- Hg4TeSeS2 [I-42m]: HSEsol calculated band gap 0.0 eV
- Sr2AuSb [Fm-3m]: r²SCAN+rVV10 E_b (hydrogenic donor) 4.9 meV, donor Bohr radius 46.4 Å, ε_static (point-charge screening) 29.1
- MgHg2CdS4 [I-42m], silver interstitial (Ag_i): the study of a defect (r²SCAN+rVV10, against HSE06's band edges) defect formation energy for a midgap Fermi level, minimized over the allowed atomic chemical potentials 0.57 eV, formation energy of the interstitial with the Fermi level at midgap, referenced to the pure element 0.57 eV
- BiIn7Si8O28 [C2]: r²SCANh calculated band gap 4.1 eV
- BaMg2S3 [Immm]: r²SCAN+rVV10 compression modulus 60 GPa
- ZnSc4N3 [P63/mmc]: r2SCAN average volume per atom 14 Å3/atom
- Zr2Zn2In [Cmmm]: r2SCAN minimum over directions of the r2SCAN phonon-limited resistivity ρ at 300 K 31.08 micro-ohm cm, r2SCAN electrical resistivity anisotropy ratio (max/min) 1.46, electrical resistivity due to phonon scattering at 77 K, calculated with Ziman's formula and the r2SCAN functional 6.22 micro-ohm cm, temperature coefficient of resistivity (TCR) due to electron-phonon scattering at 300 K, calculated with r2SCAN 0.356 % per K, Drude relaxation time at 300 K (r2SCAN) 11.9 fs, r2SCAN plasma frequency 3.35 eV
- Ag2Al2SeS3 [C2]: DD-r²SCANH with spin-orbit coupling calculated band gap 3.5 eV
- Hf3Al [P63/mmc], (30-31) surface: r2SCAN specific surface energy 2.0 J/m2
- Cs2Cd2S3 [C2/m]: HSE06+D3 magnetic moment per atom 0.0 Bohr magnetons per atom
- orthorhombic calcium zirconate(140) [Pnma]: r2SCAN specific surface energy 1.4 J/m2
- Ni7PtSi8 [P-1]: PBEsol shear modulus μ 86 GPa, Young modulus 225 GPa